DFT results

AlCuNi (Imma), at 3 GPa by HSE06 (remark: doubtful: the k-mesh, or the interpolation on it, may be too coarse) → density of states within about 0.2 eV of the Fermi level 0.376 states/eV per atom
B3InNP3 (Pm), at 3 GPa by SOGGA → density of states within about 0.2 eV of the Fermi level 0.194 states/eV per atom
AsGeNb (P4/nmm) by LDA (VWN) → density of states within about 0.2 eV of the Fermi level 0.328 states/eV per atom
BPbZr2 (R-3m) by HSE06 → density of states within about 0.2 eV of the Fermi level 0.238 states/eV per atom, mean Fermi velocity 7.041 10⁵ m/s
AsPbPd5 (P4/mmm), on the lattice of Pd5PbP by HSE06 → density of states within about 0.2 eV of the Fermi level 0.266 states/eV per atom
Ge2IrNiSc (I-4m2), on the lattice of ScCoNiGe2 by r2SCAN → density of states within about 0.2 eV of the Fermi level 0.581 states/eV per atom
CFeLaN (P4/nmm), at 5 GPa by LDA → density of states within about 0.2 eV of the Fermi level 0.388 states/eV per atom
Sc2CoIn (P4/mmm) by PBEsol+SOC → density of states within about 0.2 eV of the Fermi level 0.516 states/eV per atom, largest spin moment on one atom 0.781 μB, largest orbital moment on one atom, in size 0.038 μB